Calculated properties

ordered Mg0.125Cd0.875Te (#216)
functional: r2SCAN+rVV10
nearest-neighbour Mg–Te distance: 2.79 Å
nearest-neighbour Cd–Te distance: 2.82 Å

matlockite-type SrClF (P4/nmm), interstitial F
functional: hybrid DFT (HSE06)
(+1/−1) thermodynamic transition level above the valence band edge: 1.95 eV
(+1/−1) thermodynamic transition level below the conduction band edge: 5.41 eV

NdBi2O4Br (#123), Sn substitutional on Bi
functional: r2SCAN with HSE06 band edges
remark: 4f levels left out
(+1/0) thermodynamic transition level above the valence band edge: 1.26 eV
donor ionization energy (+1/0): 0.88 eV
acceptor ionization energy (0/−1): 1.61 eV
(0/−1) thermodynamic transition level below the conduction band edge: 0.53 eV

B2AsP (P-4m2), (100) surface, ending in BAs over BP, from the bulk band edges
functional: DFT (r2SCAN)
conduction band minimum below the vacuum level: 4.06 eV